First-principles data

crystal  symmetry  system  functional  remark  result
NZP-type BaTi₄(PO₄)₆  -  electrons in the conduction band  HSE06+SOC  The electrons are so heavy that they may hop rather than move in bands, which the calculation assumes  thermoelectric power (TEP) at 900 K with doping of 1e+18 per cubic centimetre -876 μV/K; thermoelectric power (TEP) at 900 K with doping of 1e+19 per cubic centimetre -677 μV/K; thermoelectric power (TEP) at 900 K with doping of 1e+20 per cubic centimetre -479 μV/K; thermoelectric power (TEP) at 900 K with doping of 1e+21 per cubic centimetre -281 μV/K
Sr₂Ca₂P₂O  I4/mmm  at 300 K  r2SCAN  -  third-order force as a percentage of the second-order force for classical thermal displacements 15; percentage of the inverse lifetime of heat-carrying phonons due to four-phonon collisions 8; tunnelling contribution as a percentage of thermal conductivity 5
Mg₄AuIn₂  I4/mmm  -  PBEsol+SOC  -  ρ (I ∥ a) at 300 K 7.3 μΩ·cm; c-axis resistivity at 300 K 14 μΩ·cm
arsenopyrite-type RhP₂  P2₁/c  -  r2SCAN  -  average phonon frequency of the Rh atoms 216 cm-1; average phonon frequency of the P atoms 346 cm-1
NaZn₄As₃  R3̄m  -  HSE06+SOC  -  thermopower S (undoped, T = 600 K) -279 μV/K; thermopower S (undoped, T = 900 K) -244 μV/K
ScGaAl₂O₆  C2/c  -  r2SCAN  -  one-dimensional r.m.s. amplitude of vibration of scandium atoms at 298 K 0.066 Å; one-dimensional r.m.s. amplitude of vibration of gallium atoms at 298 K 0.066 Å; one-dimensional r.m.s. amplitude of vibration of aluminum atoms at 298 K 0.062 Å; one-dimensional r.m.s. amplitude of vibration of oxygen atoms at 298 K 0.071 Å
C₆H₆N₉Na₃O₃  P6̄2c  -  r2SCAN+rVV10  -  maximum phonon frequency 3764 cm-1; maximum ωLO(Γ) 3764 cm-1; first moment of the normalized phonon density of states 850 cm-1; Debye temperature ΘD based on the mean phonon frequency ⟨ω⟩ 1630 K; largest phonon DOS gap 809 cm-1; energy of zero-point lattice vibrations 158.1 meV/atom
NiCrTiS₄  Imma  -  r2SCAN  -  one-dimensional r.m.s. amplitude of vibration of nickel atoms at 0 K 0.044 Å; one-dimensional r.m.s. amplitude of vibration of chromium atoms at 0 K 0.043 Å; one-dimensional r.m.s. amplitude of vibration of titanium atoms at 0 K 0.050 Å; one-dimensional r.m.s. amplitude of vibration of sulfur atoms at 0 K 0.048 Å